We ran rev-vdW-DF2 on the reaction SiCl4* → SiCl3* + Cl* on Co/Si-terminated CoSi(100) and found that its d(Si–Cl) at the transition state for the bond being cleaved is 2.10 Å, its magnitude of the TS imaginary frequency with the slab atoms held fixed is 121 cm^-1, its net Bader charge of the adsorbate at the transition state is -0.33 e and its zero-point vibrational energy correction to the forward reaction barrier is -0.04 eV. We ran rev-vdW-DF2 on the elementary step SiCl3* + * → SiCl2* + Cl* on NiSi2(111) with Si termination and found that its d(Si–Cl) at the transition state for the bond being cleaved is 2.32 Å, its magnitude of the TS imaginary frequency with the slab atoms held fixed is 79 cm^-1, its net Bader charge of the adsorbate at the transition state is -0.31 e and its zero-point vibrational energy correction to the forward reaction barrier is -0.03 eV. We ran rev-vdW-DF2 on the elementary step SiCl3CH3* + * → SiCl2CH3* + Cl* on TaSi2(10-12) with Si termination and found that its d(Si–Cl) at the transition state for the bond being cleaved is 2.28 Å, its magnitude of the TS imaginary frequency with the slab atoms held fixed is 56 cm^-1, its net Bader charge of the adsorbate at the transition state is -0.29 e and its zero-point vibrational energy correction to the forward reaction barrier is -0.03 eV. We ran rev-vdW-DF2 on SiClF2* ⟶ SiF2* + Cl* at the Si-terminated (011) facet of IrSi (lattice constants b < a < c) and found that its d(Si–Cl) at the transition state for the bond being cleaved is 2.45 Å, its magnitude of the TS imaginary frequency with the slab atoms held fixed is 73 cm^-1, its net Bader charge of the adsorbate at the transition state is 0.05 e and its zero-point vibrational energy correction to the forward reaction barrier is -0.02 eV.